{"formula": "monoclinic hafnia", "sg": "P21/c, #14", "case": "H at an interstitial site paired with Ba on the Hf site, charge 0, spin 1/2, about C1 symmetry, nucleus: Hf with 7 O at 1.98 to 2.35 Å, 2.28 Å from the atom with the most spin", "xc": "PBEsol on HSE06 geometries", "remark": "this charge is never the stable one", "net spin on the atom (in its Voronoi cell) [electrons]": -0.009}